Computed values

crystal & space group & case & theory & remark & result & lab value \\
\hline
Ba1 O6 Zr3 & P4/mmm, #123 & - & PBEsol & - & electronic DOS in a window of about ±0.2 eV centered on the Fermi energy 0.531 states/eV per atom & - \\
austenitic Ni$_{2}$MnGa & - & +1.5% strain applied along the [111] axis & PBEsol & - & electronic DOS in a window of about ±0.2 eV centered on the Fermi energy 0.676 states/eV per atom; average electron speed at the Fermi level 4.242 10⁵ m/s; spin polarization around the Fermi energy -32.41 %; highest spin magnetic moment among all atomic sites 3.313 Bohr magnetons; total energy per atom referenced to zero strain 2.306 meV/atom; σ$_{uniaxial}$ (tensile > 0) 4.230 GPa & unstrained Ni2MnGa (L2_1, Fm-3m): ordered moment 2.74 μB (for Mn, extrapolated to 0 K, polarised neutron scattering) \\
NiAl3 & R-3m & +1.5% biaxial strain in the (0001) plane, other dimensions held & PBEsol & - & electronic DOS in a window of about ±0.2 eV centered on the Fermi energy 0.323 states/eV per atom; total energy per atom referenced to zero strain 4.396 meV/atom; half-trace of the in-plane stress tensor (compression negative) 3.217 GPa & - \\
TaWSSe3 & P3m1 & -3.6% biaxial strain in the (11-20) plane, other dimensions held & rVV10 & - & electronic DOS in a window of about ±0.2 eV centered on the Fermi energy 0.424 states/eV per atom; total energy per atom referenced to zero strain 24.85 meV/atom; half-trace of the in-plane stress tensor (compression negative) -5.683 GPa & - \\
CdSnS3 & - & sheet & LDA & - & electronic DOS in a window of about ±0.2 eV centered on the Fermi energy 0.322 states/eV per atom & - \\
Ce1 Ni4 Sn1 & Cmmm, #65 & - & PBE & doubtful & electronic DOS in a window of about ±0.2 eV centered on the Fermi energy 1.424 states/eV per atom & - \\
HfZrNb2N4 & Pmm2 & - & r2SCAN & - & electronic DOS in a window of about ±0.2 eV centered on the Fermi energy 0.416 states/eV per atom & - \\
WMo2C3 & P-6m2 & -1% uniaxial strain along [1-100] & optB88-vdW & - & electronic DOS in a window of about ±0.2 eV centered on the Fermi energy 0.198 states/eV per atom & - \\
KNaPbN2 & P-4m2 & +1.5% uniaxial strain along [110], other dimensions held & WC & doubtful & electronic DOS in a window of about ±0.2 eV centered on the Fermi energy 0.190 states/eV per atom & - \\
Ge2 Si5 Sn1 & P3m1, #156 & - & PBEsol+SOC & - & electronic DOS in a window of about ±0.2 eV centered on the Fermi energy 0.119 states/eV per atom & - \\
Pt1 Se4 Sn1 & P$\bar{3}$m1, #164 & +0.5% strain applied along the [11$\bar{2}$0] axis & LDA & - & electronic DOS in a window of about ±0.2 eV centered on the Fermi energy 0.198 states/eV per atom & - \\
Ge2 Nb1 Si2 Ti3 & Pmmm, #47 & - & PBEsol & - & electronic DOS in a window of about ±0.2 eV centered on the Fermi energy 0.610 states/eV per atom & - \\
Ge5 Pb3 Sn2 & I$\bar{4}$m2, #119 & - & PBEsol & - & electronic DOS in a window of about ±0.2 eV centered on the Fermi energy 0.146 states/eV per atom & - \\
Pd7Ga3 & C2/m & -2% biaxial strain in the (001) plane & r2SCAN+D3(BJ)-ATM & - & electronic DOS in a window of about ±0.2 eV centered on the Fermi energy 0.262 states/eV per atom & - \\
In2B3P5 & Fmm2 & at 0.5 GPa & rev-vdW-DF2 & - & electronic DOS in a window of about ±0.2 eV centered on the Fermi energy 0.081 states/eV per atom & - \\
La2Ag4ZnGa & R-3m & - & PBEsol & - & electronic DOS in a window of about ±0.2 eV centered on the Fermi energy 0.528 states/eV per atom & - \\
Ge2 Hf1 & Cmcm, #63 & applied [010]–[001] shear of +4.5% & PBEsol & - & electronic DOS in a window of about ±0.2 eV centered on the Fermi energy 0.256 states/eV per atom; total energy per atom referenced to zero strain 8.188 meV/atom; shear stress component 3.476 GPa & - \\
Co2 Ge1 La1 Si1 & I4mm, #107 & - & RPBE & - & electronic DOS in a window of about ±0.2 eV centered on the Fermi energy 0.819 states/eV per atom & - \\
Hg1 Lu1 Sn1 & F$\bar{4}$3m, #216 & lattice parameters set to LuAuSn values & PBE & - & electronic DOS in a window of about ±0.2 eV centered on the Fermi energy 0.583 states/eV per atom; average electron speed at the Fermi level 6.184 10⁵ m/s & - \\
La2 Sb1 & I4/mmm, #139 & (001) biaxial strain, ε$_{∥}$ = +2%, ε$_{⊥}$ = 0 & BLYP & - & electronic DOS in a window of about ±0.2 eV centered on the Fermi energy 1.470 states/eV per atom & - \\
Ag1 In1 O6 V2 & P4/mmm, #123 & under 8 GPa & PBEsol & - & electronic DOS in a window of about ±0.2 eV centered on the Fermi energy 0.391 states/eV per atom; spin polarization around the Fermi energy -4.75 % & - \\
LiPbSi & P63/mmc & on the lattice of LiPbGe & LDA & doubtful & electronic DOS in a window of about ±0.2 eV centered on the Fermi energy 0.424 states/eV per atom & - \\
AgCuZn2 & P4/mmm & - & PBE+D3 & - & electronic DOS in a window of about ±0.2 eV centered on the Fermi energy 0.253 states/eV per atom; average electron speed at the Fermi level 12.12 10⁵ m/s & - \\
SbVS4 & - & sheet, on the lattice of SbVSe4 & LDA & - & electronic DOS in a window of about ±0.2 eV centered on the Fermi energy 0.338 states/eV per atom; highest spin magnetic moment among all atomic sites 0.000 Bohr magnetons & - \\
Ti4CN & I-4m2 & +2% uniaxial strain along [100], other dimensions held & LDA & - & electronic DOS in a window of about ±0.2 eV centered on the Fermi energy 0.539 states/eV per atom; total energy per atom referenced to zero strain 6.439 meV/atom; σ$_{uniaxial}$ (tensile > 0) 7.907 GPa & - \\
Ag1 Au2 Co1 & C2/m, #12 & +1.6% strain applied along the [100] axis & revPBE & - & electronic DOS in a window of about ±0.2 eV centered on the Fermi energy 0.894 states/eV per atom; average electron speed at the Fermi level 3.087 10⁵ m/s; spin polarization around the Fermi energy -66.72 %; highest spin magnetic moment among all atomic sites 1.810 Bohr magnetons & - \\
Ag3 Zn1 & R$\bar{3}$m, #166 & - & MS2 & - & electronic DOS in a window of about ±0.2 eV centered on the Fermi energy 0.247 states/eV per atom; average electron speed at the Fermi level 12.09 10⁵ m/s & - \\
HfTi2IrSi4 & Pm & - & LAK & - & electronic DOS in a window of about ±0.2 eV centered on the Fermi energy 0.437 states/eV per atom & - \\
Bi1 Li2 P1 Pb1 & P4mm, #99 & - & PBEsol & - & electronic DOS in a window of about ±0.2 eV centered on the Fermi energy 0.409 states/eV per atom & - \\
Co1 Fe4 Mn3 & C2/m, #12 & +2% strain along [100], no Poisson relaxation & PBEsol & doubtful & electronic DOS in a window of about ±0.2 eV centered on the Fermi energy 0.983 states/eV per atom; spin polarization around the Fermi energy 43.91 %; highest spin magnetic moment among all atomic sites 2.397 Bohr magnetons; total energy per atom referenced to zero strain 5.284 meV/atom; σ$_{uniaxial}$ (tensile > 0) 7.545 GPa & - \\
Ag2 Au1 Sb1 & P3m1, #156 & - & r2SCAN & - & electronic DOS in a window of about ±0.2 eV centered on the Fermi energy 0.341 states/eV per atom & - \\
Au1 In1 Pd1 Sn1 & F$\bar{4}$3m, #216 & - & PBE & - & electronic DOS in a window of about ±0.2 eV centered on the Fermi energy 0.518 states/eV per atom; average electron speed at the Fermi level 7.504 10⁵ m/s & - \\